Calculated properties

formula  system  functional  remark  shortest Ge–Se interatomic distance for Ge with 5 neighbours [Å]  max d(Ge-Se) for CN(Ge) = 5 [Å]  shortest Si–Se interatomic distance for Si with 5 neighbours [Å]  max d(Si-Se) for CN(Si) = 5 [Å]
SnS-type SiGeSe2 monolayer, SiSe side up and GeSe side down  uniform P reversal, clamped lattice, saddle-point structure  r2SCAN+rVV10  not checked against measurements  2.48  3.44  2.38  3.37